First-principles data

formula & space group & functional & magnetic moment [μB/atom] \\
\hline
monoclinic Fe2OF3 & C2/m, No. 12 & r2SCAN+rVV10 & 0.02 \\
cubic MgNi3O4 & Pm-3m, No. 221 & r2SCAN+U & 0.00 \\